Calculated properties

| formula | case | method | remark | energy of the transition state relative to the neutral passivated site alone and a hole at the valence edge of Si0.75Ge0.25 [eV] | energy of the final state relative to the neutral passivated site alone and a hole at the valence edge of Si0.75Ge0.25 [eV] |
|---|---|---|---|---|---|
| Si dangling bond with mixed Ge/O/Si backbonding near the interface of a HfO<sub>2</sub>/SiO<sub>2</sub> stack on Si<sub>0.75</sub>Ge<sub>0.25</sub>(001) pseudomorphic to Si | 0.6 Å into the Si0.75Ge0.25 from interface 1, the upper (001) face of Si0.75Ge0.25 against SiO2, total charge +1, reaction: Si-H → bare Si + H in a nearby bond | DFT (r2SCAN) | one path at one site in one model; the same calculation in HSE06 missed its lab check | 2.85 | 2.08 |